Computed values

We ran HSE06 on polar orthorhombic (Pca21) HfO2 with In on 18.8% of the cation sites and compensating vacancies on 4.69% of the O sites (fully relaxed (zero stress), one Hf26In6O61 SQS realization, single ferroelectric domain, Voigt axes 1 ∥ long lattice vector and 3 ∥ P counted from fluorite) (remark: not checked against measurements; the polar phase is strongly distorted) and found that its d31 is -2.1 pm/V, its d32 is -1.1 pm/V, its d15 is 1.1 pm/V and its d24 is 12.8 pm/V. When polar orthorhombic (space group No. 29) Hf0.5Zr0.5O2 co-substituted with Al (12.5% of cation sites) and Si (6.25% of cation sites) plus compensating O-site vacancies (3.12% of O sites) (fully relaxed (zero stress), one Hf13Zr13Al4Si2O62 SQS realization, single ferroelectric domain, Voigt axes 1 ∥ long lattice vector and 3 ∥ P counted from fluorite) is calculated with r2SCAN (remark: not checked against measurements; the polar phase is strongly distorted; uncertain, as one strain is very soft), the d31 is -8.3 pm/V, the d32 is 0.4 pm/V, the d15 is -44.5 pm/V and the d24 is 27.5 pm/V. We ran r2SCAN+rVV10 on Y-doped ferroelectric ZrO2 (Pca21, 12.5% cation substitution, 3.12% of O sites vacant for charge compensation) with dopants filling adjacent (001) cation planes one after another (no applied stress, Zr28Y4O62 model cell, single-domain crystal, axis convention: 1 the longest axis, 3 parallel to P on the fluorite-referenced branch) (remark: not checked against measurements; the polar phase is strongly distorted) and found that its d31 is 7.7 pm/V, its d32 is -6.7 pm/V, its d15 is 3.8 pm/V and its d24 is 16.5 pm/V. When HfO2:(Ga,Ta) in the polar Pca2₁ phase, on 12.5% and 12.5% of cation sites respectively (fully relaxed (zero stress), one Hf24Ga4Ta4O64 SQS realization, single ferroelectric domain, Voigt axes 1 ∥ long lattice vector and 3 ∥ P counted from fluorite) is calculated with r2SCAN+rVV10 (remark: not checked against measurements; uncertain, as one strain is very soft), the d31 is -11.4 pm/V, the d32 is -1.9 pm/V, the d15 is -7.7 pm/V and the d24 is 9.1 pm/V. When polar orthorhombic (space group No. 29) Hf0.5Zr0.5O2 co-substituted with Y (6.25% of cation sites) and Ge (3.12% of cation sites) plus compensating O-site vacancies (1.56% of O sites) (fully relaxed (zero stress), one Zr15Hf14Y2GeO63 SQS realization, single ferroelectric domain, Voigt axes 1 ∥ long lattice vector and 3 ∥ P counted from fluorite) is calculated with r2SCAN (remark: not checked against measurements), the d31 is -3.2 pm/V, the d32 is -2.2 pm/V, the d15 is -1.2 pm/V and the d24 is 10.1 pm/V. When polar orthorhombic (Pca21) Hf0.5Zr0.5O2 with In on 12.5% of the cation sites and compensating vacancies on 3.12% of the O sites (fully relaxed (zero stress), one Hf14Zr14In4O62 SQS realization, single ferroelectric domain, Voigt axes 1 ∥ long lattice vector and 3 ∥ P counted from fluorite) is calculated with LDA (remark: not checked against measurements; the polar phase is strongly distorted), the d31 is 3.8 pm/V, the d32 is -4.4 pm/V, the d15 is 8.4 pm/V and the d24 is 19.6 pm/V. When polar orthorhombic (Pca21) ZrO2 with Ti on 18.8% of the cation sites (stress-free, one quasi-random Zr26Ti6O64 cell, single domain, axis 1 the long one and 3 along the polarization as counted from fluorite) is calculated with PBEsol (remark: not checked against measurements; uncertain, as one strain is very soft), the d31 is -21.6 pm/V, the d32 is -5.1 pm/V, the d15 is -16.1 pm/V and the d24 is 9.3 pm/V. When polar orthorhombic (space group No. 29) ZrO2 co-substituted with La (12.5% of cation sites) and Si (6.25% of cation sites) plus compensating O-site vacancies (3.12% of O sites) (fully relaxed (zero stress), one Zr26La4Si2O62 SQS realization, single ferroelectric domain, Voigt axes 1 ∥ long lattice vector and 3 ∥ P counted from fluorite) is calculated with LDA (remark: not checked against measurements; the polar phase is strongly distorted), the d31 is -3.4 pm/V, the d32 is 2.4 pm/V, the d15 is 1.3 pm/V and the d24 is 13.7 pm/V. We ran HSE06 on polar orthorhombic (Pca21) Hf0.5Zr0.5O2 with Sm on 12.5% of the cation sites and compensating vacancies on 3.12% of the O sites (stress-free, one quasi-random Hf14Zr14Sm4O62 cell, single domain, axis 1 the long one and 3 along the polarization as counted from fluorite) (remark: not checked against measurements; the polar phase is strongly distorted) and found that its d31 is -0.2 pm/V, its d32 is -1.4 pm/V, its d15 is 3.6 pm/V and its d24 is 10.2 pm/V. When Pca2₁ HfO2 with 18.8% Ti on the cation sites (fully relaxed (zero stress), one Hf26Ti6O64 SQS realization, single ferroelectric domain, Voigt axes 1 ∥ long lattice vector and 3 ∥ P counted from fluorite) is calculated with PBEsol (remark: not checked against measurements; uncertain, as one strain is very soft), the d31 is -11.1 pm/V, the d32 is -2.7 pm/V, the d15 is -11.7 pm/V and the d24 is 9.1 pm/V. We ran LDA on wurtzite AlN with Li on 16.7% of the cation sites and Ta on 16.7% of the cation sites (stress-free, one quasi-random Al32Li8Ta8N48 cell, single domain) (remark: the same calculation in r2SCAN+rVV10 missed its lab check; uncertain, as one strain is very soft) and found that its d31 is -43.7 pm/V and its d15 is -1.1 pm/V. We ran LDA on Pca2₁ Hf0.5Zr0.5O2 with 12.5% Ti on the cation sites (fully relaxed (zero stress), one Hf14Zr14Ti4O64 SQS realization, single ferroelectric domain, Voigt axes 1 ∥ long lattice vector and 3 ∥ P counted from fluorite) (remark: not checked against measurements; uncertain, as one strain is very soft) and found that its d31 is -3.7 pm/V, its d32 is -2.4 pm/V, its d15 is -4.4 pm/V and its d24 is 9.9 pm/V.